Calculated properties

[DFT-r2SCAN] NbCoP2 (P-6m2): net magnetic moment = 0.0 μB/atom